Q: What does r²SCAN+rVV10 give for HfCl4 adsorbed on a full inhibitor layer of aniline (bound by aniline → C6H6N* + ½ H2; 3.9 per nm²), less one molecule per cell, on bare cubic TaN(100), distorted (1.54 nm² cell) (remark: its electronic state is in doubt; the ideal slab's distortion is peculiar to this cell)?
A: The shortest adsorbate–surface Cl–Ta distance (Cl of the adsorbate, Ta of the surface) is 2.52 Å, the shortest adsorbate–surface Hf–N distance (Hf of the adsorbate, N of the surface) is 2.22 Å, the Hf height of the precursor above the pristine layer's top heavy atom is -2.5 Å and the net charge of the adsorbed molecule by Bader charge analysis is -0.45 e.